DFT results

Within r2SCAN+rVV10, Ba2NpS4 (Pbam) is found to have a field gradient Vzz (Ba) of -8.18 ×10²¹ V/m², a field gradient's asymmetry (Ba) of 0.41, a quadrupole coupling size (Ba) of 46.7 MHz and a highest NQR line (Ba) of 24.0 MHz. calcium copper selenite (C2/c, monoclinic) was studied in r²SCAN, where its bulk over shear modulus equals 2.12, its longitudinal sound speed equals 4.72 km/s, its transverse sound speed equals 2.54 km/s, its mean sound speed equals 2.84 km/s, its Debye temperature equals 349 K and its minimum lattice thermal conductivity equals 0.93 W/(m K).